DFT results

Q: What does rev-vdW-DF2 give for the band of the C-H stretch of CH bonded to two C and Ru (the higher in wavenumber of 2 such; 6 modes per cell) at the reacting site after the step Ru(EtCp)2 → C14H17Ru* + H* (Ru(EtCp)2 dissociates at a C-H bond of an ethyl's CH3) on bare Ir(111) surface (1.0 nm² cell) (remark: the product may have lower forms)?
A: The mean length of the stretching bonds is 1.090 Å.

Q: What does PBEsol give for the band of the Ga-O stretch of O bonded to Ga and Mo (mixed with the symmetric Mo-O stretch of O bonded to Ga and Mo; the lower in wavenumber of 2 such; one mode per cell) at the reacting site after the step O-H* + O-MoO2Cl* → (O)2MoO2* + HCl (earlier: MoO2Cl2 binds at O-H and loses Cl as HCl) on a-InGaZnO4 (6.9 OH/nm²) (1.2 nm² cell) (remark: one small patch, and a learned potential made the glass; the product may have lower forms)?
A: The mean length of the stretching bonds is 1.876 Å.

Task: estimate the r²SCAN+rVV10 result for the band of the O-H stretch of weakly hydrogen-bonded OH bonded to Si (the lower in wavenumber of 2 such; 2 modes per cell) at the reacting site before the step O-H* + HfCl4 → O-HfCl3* + HCl on OH-terminated α-cristobalite SiO2(101) with 4.9 single Si-OH groups per nm² (1.6 nm² cell).
Answer: mean length of the stretching bonds 0.968 Å, Cartesian force constant between the bond's two atoms (along the bond) 47.1 eV/Å² and hydrogen-bond length from H to O 2.30 Å

Q: What does PBEsol give for the band of the antisymmetric Mo-O stretch of O bonded to Hf and Mo (mixed with the bend of OH bonded to two Hf; the lower in wavenumber of 2 such; one mode per cell) at the reacting site after the step O-H* + O-MoO2Cl* → (O)2MoO2* + HCl (earlier: MoO2Cl2 binds at O-H and loses Cl as HCl) on OH-covered monoclinic HfO2(-111) (2.3 terminal OH nm⁻², 2.3 bridging OH nm⁻²) (1.3 nm² cell) (remark: other bonds also changed, which the equation doesn't show; the product may have lower forms)?
A: The mean length of the stretching bonds is 1.822 Å.

Task: estimate the r²SCAN+rVV10 result for the band of the antisymmetric C-H stretch of CH3 bonded to N (the 3rd highest in wavenumber of 3 such; one mode per cell) at the reacting site after the step N-H* + Hf(NMe2)4 → N-Hf(NMe2)3* + HNMe2 on NH2/NH-terminated β-Si3N4(10-10) (4.5 NH2 nm⁻², 4.5 NH nm⁻²) (1.3 nm² cell) (remark: the product may have lower forms).
Answer: mean length of the stretching bonds 1.108 Å and Cartesian force constant between the bond's two atoms (along the bond) 25.4 eV/Å²

Q: What does rev-vdW-DF2 give for the band of the antisymmetric W-F stretch of F bonded to Mo and W (the lower in wavenumber of 2 such; one mode per cell) at the reacting site before the step WF4* → WF3* + F* (earlier: WF6 dissociates at its bond to F, then the fragment gives F to the face) on bare Mo(110) surface (1.1 nm² cell)?
A: The mean length of the stretching bonds is 1.995 Å.

Task: estimate the r²SCAN+rVV10 result for the band of the Mo-F stretch of F bonded to Mo (mixed with the Al-O stretch of OH bonded to two Al; one mode per cell) at the reacting site before the step O-H* + (O)2MoF4* → (O)3MoF3* + HF (earlier: MoF6 binds at O-H and loses F as HF, then the grafted group loses F as HF to another O-H) on (0001)-oriented α-Al2O3 with a hydroxylated surface (15.3 bridging OH sites/nm²) (1.4 nm² cell).
Answer: mean length of the stretching bonds 1.911 Å and Cartesian force constant between the bond's two atoms (along the bond) 15.5 eV/Å²

Task: estimate the PBEsol result for the band of the Ge-O stretch of OH bonded to Ge (2 modes per cell) at the reacting site after the step O-H* + MoO2Cl2 → O-MoO2Cl* + HCl on 2×1-reconstructed (100) face of germanium with each row consisting of identically oriented OH–Ge–Ge–H dimers (1.3 nm² cell) (remark: the product may have lower forms).
Answer: mean length of the stretching bonds 1.854 Å

Task: estimate the rev-vdW-DF2 result for the band of the antisymmetric Ge-H stretch of GeH3 bonded to Ge (2 modes per cell) at the reacting site after the step Ge2H6(g) → Ge2H5* + H* (at the two atoms of one dimer (bare Si and bare Si)) on Si(001)-2×1 with adsorbed H on all spectator sites (2.4 nm² cell) (remark: the product may have lower forms).
Answer: mean length of the stretching bonds 1.540 Å

Task: estimate the r²SCAN+rVV10 result for the band of the antisymmetric Ru-O stretch of O bonded to three Ru (3 modes per cell) at the reacting site after the step RuO4 → RuO3* + O* on bare Ru(0001) surface (1.0 nm² cell) (remark: the product may have lower forms).
Answer: mean length of the stretching bonds 1.977 Å and Cartesian force constant between the bond's two atoms (along the bond) 9.2 eV/Å²